Calculated properties

| crystal | space group | functional | electron density of states mass [m_e] | effective density of conduction states at 300 K [per cm³] | distance to the next conduction band [eV] | hole mass [m_e] | hole density of states mass [m_e] | effective density of valence states at 300 K [per cm³] |
|---|---|---|---|---|---|---|---|---|
| SnPbCl6 | #148 | r2SCAN+rVV10 | 3.5 | 1.7e+20 | 2.00 | 2.8 | 9.9 | 7.8e+20 |